quartz (O2Si) (space group P3221), substitutional Mg on the Si site (Mg_Si), charge -2, C2 symmetry, atom: the defect's Mg, with 4 O as neighbours by PBEsol at r²SCAN's lattice -> single-atom (Einstein) wavenumber (stiffest axis, with all other atoms held) 453 cm-1
4H-SiC (space group P63mc), interstitial F next to interstitial O, 4H polytype, charge -1, Cs symmetry, atom: the defect's F, with 3 Si, 1 O and 3 C as neighbours by r2SCAN meta-GGA -> single-atom (Einstein) wavenumber (stiffest axis, with all other atoms held) 502 cm-1, single-atom (Einstein) wavenumber (middle axis, with all other atoms held) 449 cm-1, single-atom (Einstein) wavenumber (softest axis, with all other atoms held) 405 cm-1
monoclinic HfO2 (space group P21/c), Ta-N pair (Ta_Hf–N_O), charge 0, at a 4-fold site of O, C1 symmetry, atom: the defect's N, with 1 Ta, 3 Hf and 4 O as neighbours by PBEsol at r²SCAN's lattice -> single-atom (Einstein) wavenumber (stiffest axis, with all other atoms held) 697 cm-1
α-Al2O3 (space group R-3c), C on O's site, charge -1, C2 symmetry, atom: the defect's C, with 4 Al as neighbours by r2SCAN meta-GGA -> single-atom (Einstein) wavenumber (stiffest axis, with all other atoms held) 899 cm-1, single-atom (Einstein) wavenumber (middle axis, with all other atoms held) 789 cm-1, single-atom (Einstein) wavenumber (softest axis, with all other atoms held) 561 cm-1
beta-Si3N4 (space group P63/m), O on N's site next to interstitial O, charge 0, Cs symmetry, atom: the defect's O with the longer distance to its nearest Si, with 2 Si as neighbours by RPBE at r²SCAN's lattice -> single-atom (Einstein) wavenumber (stiffest axis, with all other atoms held) 846 cm-1
Si, Si-Bi pair (Si_i–Bi_Si), charge -1, Cs symmetry, atom: the defect's Si, with 4 Si and 1 Bi as neighbours by RPBE at r²SCAN's lattice (remark: further local modes may be missing) -> single-atom (Einstein) wavenumber (stiffest axis, with all other atoms held, 64-site cell, one k-point) 368 cm-1
N2OSi2 (space group Cmc21), F-F pair (F_O–F_O), charge 0, C1 symmetry, atom: the defect's F with the shorter distance to its nearest Si, with 1 Si as neighbours by r2SCAN meta-GGA -> single-atom (Einstein) wavenumber (stiffest axis, with all other atoms held) 483 cm-1, single-atom (Einstein) wavenumber (middle axis, with all other atoms held) 278 cm-1, single-atom (Einstein) wavenumber (softest axis, with all other atoms held) 209 cm-1
monoclinic O2Zr, H-Si pair (H_i–Si_Zr), charge -1, C1 symmetry, atom: the defect's H, with 1 Si as neighbours by r2SCAN meta-GGA -> single-atom (Einstein) wavenumber (stiffest axis, with all other atoms held) 2658 cm-1, single-atom (Einstein) wavenumber (middle axis, with all other atoms held) 922 cm-1, single-atom (Einstein) wavenumber (softest axis, with all other atoms held) 880 cm-1